CuCaBa [P4/nmm] | HSEsol+SOC | density of states N(E) averaged over approximately EF ± 0.2 eV: 0.730 states/eV per atom
C2H3AuClN [P2_1/m] | r2SCAN+D3(BJ) | b-axis lattice constant: 6.155 Å | c-axis length: 9.050 Å | calculated density: 4.132 g cm⁻³ | avg. NN distance rNN: 1.358 Å | interaxial angle β in the conventional cell: 92.78 deg